Computed values

Crystal  System  Functional  Remark  Adsorption energy penalty vs. the clean surface (positive = weaker binding) [eV]
H2 adsorbed on Mo(110) precovered with 2.3 acac per nm²  1.75 nm² cell, acac: acetylacetonate  RPBE//rev-vdW-DF2  the same calculation in rev-vdW-DF2 missed its lab check on clean surfaces; it may split as it lands; the layer has a lower arrangement that the search missed; the clean surface's cell may differ in width  0.14
H2 adsorbed on Ru(0001) precovered with 5.9 CO per nm²  1.02 nm² cell  rev-vdW-DF2  this method missed its lab check on clean surfaces; it may split as it lands  0.02
adsorbed Al(CH3)3 on Rh(111) bearing 1.3 preadsorbed 1,1,1,5,5,5-hexafluoroacetylacetonate (hfac) groups per nm²  1.57 nm² cell, hfac: hexafluoroacetylacetonate  rev-vdW-DF2  this method missed its lab check on clean surfaces; an adsorbed state may be short-lived; the clean surface's cell may differ in width  -0.17